- ZrTaC2 (space group R-3m, No. 166): r²SCAN, intrinsic part, bands filled at 300 K σSH (r2SCAN, spin ∥ spin current) 62 ħ/e S/cm, spin Hall conductivity σSH from the r2SCAN meta-GGA -205 ħ/e S/cm